monoclinic InV$_3$O$_9$ [P2$_1$/m, monoclinic]; r²SCAN+U; theoretical least direct gap: 2.30 eV